Simulation summary

PBE+D3 predicts that InAl5P6 (space group No. 157) (remark: doubtful: it includes the strain energy of another functional's geometry) has an enthalpy of formation of -0.57 eV/atom.
PBE+D3(BJ) predicts that SnGeSe2S2 (space group C2) (remark: doubtful: it includes the strain energy of another functional's geometry) has an enthalpy of formation of -0.33 eV/atom.
MACE-MPA-0 (machine-learned potential) predicts that TiRuO4 (space group Cmmm) has an enthalpy of formation of -2.07 eV/atom.
LDA gives a nanosheet of romarchite (SnO) (1 layer) an enthalpy of formation of -1.38 eV/atom.
SevenNet-0+D3(BJ) (machine-learned potential) predicts that LaY3Al4O12 (space group Im-3m) has an enthalpy of formation of -3.37 eV/atom.
PBEsol predicts that Cr4Mg4P4Br3Cl (space group No. 44) has an enthalpy of formation of -0.30 eV/atom.
SevenNet-0 (machine-learned potential) predicts that CdPt2CaSr (space group No. 44) has an enthalpy of formation of -0.78 eV/atom.
RPBE gives Al2CoCu (space group No. 123) (remark: doubtful: it includes the strain energy of another functional's geometry) an enthalpy of formation of -0.35 eV/atom.